[r2SCAN+rVV10] aminated monoclinic HfO2(001), with 3.8 bridging NH2 and 3.8 bridging OH per nm², surface Hf atom (bonded to 5 O and N, and to S of the adsorbate; 1.2 Å below the adsorbate-free surface's top heavy atom) beside intact adsorbed EtSH, coverage 0.95 per nm² (remark: the surface is metastable, as it has a lower form): d_min(Hf–O) = 2.00 Å, length of the longest hafnium–oxygen bond = 2.23 Å, length of the Hf–N bond = 2.21 Å, substrate–adsorbate bond distance d(Hf–S) = 2.98 Å